Computed values

Within r²SCAN+rVV10, SiF4 on an otherwise clean Al(111) surface (adsorbed without dissociation, 0.91/nm²) is found to have a work function change upon adsorption of -0.04 eV. Within r²SCAN+rVV10, GeH4 adsorbed on bare Ti(0001) (coverage 0.84 per nm², reacted: split into GeH (on Ti) and 3 × H (on Ti), 3 Ge-H bonds opened) (remark: the slab's magnetism is unchecked; the slab's magnetism is probably much exaggerated) is found to have a work function change upon adsorption of 0.20 eV and a modulus of the adsorbate's Hirshfeld-projected spin magnetic moment of 0.01 μB. Within rev-vdW-DF2, TaF adsorbed on Al-terminated Al3Ta(110) precovered with 9.3 C per nm² (1.4 nm² cell) (remark: the surface itself rearranges; the layer rearranges into a lower form than its reference; an adsorbed state may be short-lived; the layer has a lower arrangement that the search missed; the search may have missed a lower arrangement of the layer; may include a further rebuilding of the surface) is found to have an adsorption-induced work function change of 0.44 eV and a highest-frequency harmonic mode of the adsorbate of 608 cm-1. Within rev-vdW-DF2, hfac adsorbed on Al-terminated θ-CuAl2(001) precovered with 8.2 F per nm² (1.83 nm² cell, hfac: hexafluoroacetylacetonate) (remark: the surface itself rearranges; the layer rearranges into a lower form than its reference; an adsorbed state may be short-lived; may include a further rebuilding of the surface) is found to have an adsorption-induced work function change of 0.02 eV and a highest-frequency harmonic mode of the adsorbate of 3074 cm-1.